Simulation summary

According to PET-OMat-S (machine-learned potential), Gd on the Ti site (6-fold site) in ε-titanium monoxide (1 out of 18) has a substitution energy of 0.91 eV.